Simulation summary

At the GFN1-xTB (tight binding) level, Si₄Ge₃C [P-43m] (+3% uniaxial strain parallel to [111]) shows a N(E) within ~0.2 eV of EF of 0.131 states/eV per atom, an E_strain of 7.775 meV atom⁻¹ and a uniaxial tensile stress (negative in compression) of 4.271 GPa.